{"formula": "Cr diffusion along the (101̄2)[12̄10] symmetric tilt grain boundary in hcp Ru", "xc": "GGA-PBEsol", "remark": "the same calculation in r2SCAN missed its lab check", "activation energy including any defect formation (along [1-210]) [eV]": 3.90, "activation energy including any defect formation (along [10-1-1]) [eV]": 4.35}